DFT results

- monoclinic Mo₃(PO₄)₄ (P2₁/c): r2SCAN+U shifted to the HSE06 gap computed blueshift of the absorption onset from the bandgap 0.03 eV, threshold energy for direct absorption of 10 per micrometer 3.72 eV, coefficient of direct absorption for 589 nm light 3.4 per μm, η_max of an ideal 0.5 μm thick solar cell (direct transitions only) 24.3 %
- monoclinic C₁₅H₁₇ClO (P2₁): r2SCAN+rVV10 average QTAIM charge of C 0.06 e, average QTAIM charge of H 0.03 e, average QTAIM charge of O -1.21 e, average QTAIM charge of Cl -0.26 e